DFT-r2SCAN run on Mg2Hf5O12 (P-1) finished: calculated electronic band gap = 5.16 eV
DFT-HSE06 run on MnIn2SnP4 (I-4) finished: calculated electronic band gap = 1.45 eV
DFT-HSE06 run on Ba2AgSb (Fm-3m) finished: calculated electronic band gap = 0.50 eV
DFT-HSE06 run on LuBiF6 (Pmn21) finished: calculated electronic band gap = 6.98 eV
r2SCAN+rVV10 run on Ba3H4Cl (P-31m) finished: calculated electronic band gap = 0.00 eV
DFT-r2SCAN run on RbKAu5 (R-3m) finished: calculated electronic band gap = 0.00 eV
r2SCAN+rVV10 run on TiTa4C5 (I4/m) finished: calculated electronic band gap = 0.00 eV
DFT-PBE run on CsFeF3 (Imm2) finished: calculated electronic band gap = 0.32 eV
r2SCAN+rVV10 run on ThI2Cl2 (C2/m) finished: calculated electronic band gap = 2.99 eV
r2SCAN+rVV10 run on RbHgS (C2/c) finished: calculated electronic band gap = 2.39 eV
DFT-HSE06 run on defect chalcopyrite cadmium gallium sulfide finished: calculated electronic band gap = 3.30 eV [experimental value: band gap = 3.44 eV (298 K, direct; nature of gap disputed, absorption)]
DFT-HSE06 run on K4Cd2SnAs4 (I-42m) finished: calculated electronic band gap = 1.22 eV
DFT-HSE06 run on CsTlSn2Te6 (P1) finished: calculated electronic band gap = 1.49 eV
DFT-HSE06 run on LaZnPO (P4/nmm) finished: calculated electronic band gap = 1.41 eV [experimental value: band gap = 1.5 eV (approximate)]
DFT-HSE06 run on Li4CaMgO4 (P-3m1) finished: calculated electronic band gap = 6.08 eV
DFT-r2SCAN run on Cs2MgF4 (I4/mmm) finished: calculated electronic band gap = 7.31 eV